Computed values

At the HSE06 hybrid DFT level, VTiSiC₃ (No. 156) shows a bulk modulus of 208 GPa.